Simulation summary

## hydroxylated α-cristobalite SiO₂(101) (single silanols, 4.9 OH/nm²), band of the torsion of OH bonded to Si (one mode per cell) at the reacting site after the step O-HfI3* + H → O-HfI2* + HI (earlier: HfI4 binds at O-H and loses I as HI), cell area 1.6 nm²
rev-vdW-DF2 results
remark: not checked against measurements; the product may have lower forms
IR intensity per cell from the dynamic dipole normal to the surface: 0.9 km/mol